DFT (r2SCAN) run on strontium gold zinc germanide SrAu2ZnGe in Imm2 finished: reflectivity at 450 nm = 62 %, reflectivity at 550 nm = 65 %, reflectivity at 633 nm = 59 %, reflectivity at 650 nm = 58 %
DFT (r2SCAN) run on CaCu5 intermetallic in R32 finished: atomic volume = 14.1 Å3/atom
DFT (r2SCAN) run on magnesium hafnium nitride MgHf4N5 in I4/m finished: density of states at the Fermi level with spin-orbit coupling = 0.19 per eV per atom, cohesive energy including spin-orbit coupling = 6.80 eV/atom
DFT (r2SCAN) run on HfF4 in P21/c finished: elastic constant C11 = 162 GPa, elastic constant C12 = 105 GPa, elastic constant C13 = 73.9 GPa, elastic constant C22 = 154 GPa, elastic constant C23 = 81.7 GPa, elastic constant C33 = 210 GPa